First-principles data

compound, space group, case, method, remark, result
Mg2AuGaSe4, "I-42m, tetragonal", -, PET-OMat-S+D3(BJ) (machine-learned potential), -, lowest zone-center optical phonon frequency (negative if imaginary) 14.23 cm-1
GeSi5C5Sn, "P3m1, trigonal", under 5 GPa, rMS-RPBEl, -, N(E) within ~0.4 eV of E_F 0.113 states/eV per atom
BaCa2F6, "Immm, orthorhombic", -, r²SCAN, -, lowest zone-center optical phonon frequency (negative if imaginary) 110.2 cm-1; mean high-frequency relative permittivity 2.242; mean long-wavelength refractive index 1.497
BaAuSi2P3, P21/m, -, HSE06, -, cell volume per atom 23.5 A^3/atom
AgPbSeF, "P4/nmm, tetragonal", -0.5% equibiaxial strain in (001), N12, without LO-TO splitting, highest Γ-point phonon frequency 244 cm-1
SnSiO4, I-4, +4.5% biaxial strain in the (001) plane, HSE06, -, calculated minimum direct band gap 5.315 eV; elastic strain energy 6.128 meV per atom; mean biaxial stress (tension positive) 1.406 GPa
CsInTe2, "C2, monoclinic", -, PET-OMAD-S (machine-learned potential), -, "modulus of rigidity (Hill average) 3.35 GPa; modulus of elasticity (Hill average) 8.94 GPa; ν (Hill average) 0.334; polycrystalline longitudinal elastic wave velocity v_l 1.777 km s⁻¹; speed of sound (shear waves, polycrystal) 0.887 km s⁻¹; θ_D from elastic constants 80.98 K"
LaCaSi4, P6/mmm, -, GGA-PBEsol, -, ρ(300 K) 32.5 μΩ-cm